DFT results

According to SevenNet-l3i5 (machine-learned potential), intermetallic CoAgRu6 in P2/m, #10 has an E_f of 0.26 eV per atom. According to GGA-PBEsol, intermetallic FeCo2Zn in Fm-3m, #225 has an E_f of -0.04 eV per atom. Experimentally, SnS (Pnma) has a formation enthalpy of -0.518 eV/atom (298 K). According to MACE-MPA-0 (machine-learned potential), SnS (tin sulfide) in P63/mmc, #194 has an E_f of -0.35 eV per atom. At the r²SCAN level, intermetallic MgTi3Cu4 in R-3m, #166 shows an E_f of -0.08 eV per atom. At the r²SCAN level, Ca4Zn2N2AsP in Pm, #6 shows an E_f of -1.06 eV per atom. At the r²SCAN level, NaLi2AcP2 in P-3m1 shows an E_f of -1.08 eV per atom. According to GGA-PBEsol, intermetallic Rh2HgGa in P42/mmc, #131 has an E_f of -0.28 eV per atom. According to r²SCAN, Cr3Al2B2 (chromium aluminum boride) in Cmmm, #65 (remark: not the ground state) has an E_f of -0.30 eV per atom. At the MS2 level, RbLiSiF6 in P312 (remark: doubtful: it includes the strain energy of another functional's geometry) shows an E_f of -3.02 eV per atom. At the WC level, Ga4As3F3 in Cm, #8 shows an E_f of -1.21 eV per atom. At the LAK level, Ti3Ni2Cu in P-3m1 (remark: doubtful: it includes the strain energy of another functional's geometry) shows an E_f of -0.17 eV per atom. According to r²SCAN, Be3HgS4 in P-43m has an E_f of -0.86 eV per atom. According to BEEF-vdW, intermetallic AgCuIn2 in P-6m2, #187 has an E_f of 0.10 eV per atom. At the MACE-MPA-0 (machine-learned potential) level, intermetallic Fe3Co3Ni4 in P3m1, #156 shows an E_f of 0.03 eV per atom. According to mBEEF, intermetallic SrAu2Ga2 in Fddd, #70 (remark: doubtful: it includes the strain energy of another functional's geometry) has an E_f of -0.65 eV per atom. At the r²SCAN level, ordered In0.2Ga0.8Sb in Cm, #8 shows an E_f of -0.23 eV per atom. According to PET-MAD-S 1.6 (machine-learned potential), Rb2SiH5F in I4mm has an E_f of -0.75 eV per atom. According to r²SCAN, BiAlCl6 (bismuth aluminum chloride) in R-3, #148 has an E_f of -1.38 eV per atom. As measured, CdSe (hexagonal, P63mc) has a formation enthalpy of -136 kJ/mol. At the MACE-MPA-0 (machine-learned potential) level, cubic CdSe in F-43m, #216 (remark: doubtful: it includes the strain energy of another functional's geometry) shows an E_f of -0.62 eV per atom. According to PET-MAD-S 1.6 (machine-learned potential), ZnCd4Se2Te3 in Cm, #8 has an E_f of -0.64 eV per atom. At the HSE level, TaW2AlC2 (tantalum tungsten aluminum carbide) in P63/mmc, #194 (remark: doubtful: it includes the strain energy of another functional's geometry) shows an E_f of -0.23 eV per atom. At the PBEsol+D3 level, CdAsP in I212121, #24 (remark: doubtful: it includes the strain energy of another functional's geometry) shows an E_f of -0.05 eV per atom. According to GGA-PBEsol, Ag3CrF7 in Cm has an E_f of -1.61 eV per atom. According to r²SCAN, In2Ga4P3Sb3 in P3m1 has an E_f of -0.26 eV per atom.